Simulation summary

* Au at the Σ13 (510)[001] symmetric tilt grain boundary in bcc Mo, one solute atom per 0.76 nm²: RPBE (remark: the same calculation in r2SCAN missed its lab check) impurity segregation energy from substitutional solution in bulk molybdenum, energetically most favourable site (negative if bound) -1.29 eV